formula & space group & functional & remark & maximum magnetic moment on an individual atom [μ_B] & μ$_{0M}$ [T] & magnitude of the spin polarization at the Fermi level [%] & lowest energy among non-FM spin configurations, referenced to FM [meV per magnetic atom] \\
\hline
F$_{15}$Mg$_2$Zr$_3$ & P2/m & DFT (r2SCAN) & the magnetic order is undecided & 0.16 & 0.00 & 53 & 11 \\
tantalum niobium manganese carbide TaNb$_2$Mn$_3$C & Fdd2 & DFT (r2SCAN) & - & 3.30 & 0.26 & 10 & -118 \\